Ni5Zn2B2As (P4/mbm) was studied in PBE, where its E_f equals -0.19 eV/atom.
BiF₉Sc₂ (No. 65) was studied in PBEsol, where its E_f equals -3.40 eV/atom.